crystal	symmetry	case	functional	distance between the In-As neighbours that the load stretches most (at 12.5% tensile strain) [Å]	distance between the In-As neighbours that the load stretches most (at 15% tensile strain) [Å]	distance between the In-As neighbours that the load stretches most (at 17.5% tensile strain) [Å]
InAs	F-43m	under a constant hydrostatic pressure of 8 GPa, in tension along [100], other stresses relaxed, stress and strain counted from the hydrostatic state	r2SCAN meta-GGA	2.588	2.600	2.613